When a beryllium dopant on a magnesium site (Be(Mg)) in ZnMgO2 (Pmc21, No. 26) (atomically ordered alloy) is calculated with r²SCAN with HSE06 band edges + a polaron self-interaction correction, the ZPL (e⁻ capture at q = +1) is 3.48 eV, the d_FC (electron capture, initial charge state +1) is 1.23 eV, the average vibrational quantum for electron capture by a centre of charge +1 is 43 meV, the lower bound on the Huang–Rhys factor S for electron capture in charge state +1 is 28.6, the classical activation energy for non-radiative electron capture by a centre of charge +1 is 1.03 eV and the luminescence band width at 300 K for capture of an electron by the defect with charge +1 is 0.66 eV.